Computed values

crystal  symmetry  case  method  remark  result
Ir14PtAl3  Pm, #6  pair in the close arrangement  PBEsol  -  DOS near E_F (about ±0.4 eV) 0.856 states/eV per atom; pairwise interaction energy ΔE_int (positive = repulsive) 0.164 eV
PbSnS2  C2/m, #12  (0 1 0) surface, 4.1 Å thick film  WC  doubtful: it includes the strain energy of another functional's geometry  surface energy 0.31 J/m^2
GaAl2P3  C2221  (110) surface, 10.4 Å film  mBEEF  -  EA 4.74 eV
CoAu2Zn5  -  (100) slab, approximately 8 Å thick, indexed in the ordered unit cell, with Pt on the outermost Au sites  SOGGA  -  DOS near E_F (about ±0.2 eV) 0.468 states/eV per atom
Zr3TiAs4  P3m1, #156  (11-20) surface, 7.5 Å thick film  MACE-MPA-0 (machine-learned potential)  -  surface energy 1.28 J/m^2
BaAu2  I41/amd, #141  (1 1 0) surface, 6.3 Å thick film  HSE06  -  work function Φ 2.84 eV
CsKLaBiSe4  P2/m  -  PBEsol  -  bulk modulus K 35 GPa
SnSb2Te4  R-3m, #166  Bi(Sn) defect, substituted fraction x = 1/4  PET-OMat-S (machine-learned potential)  doubtful: it includes the strain energy of another functional's geometry  substitutional energy 0.49 eV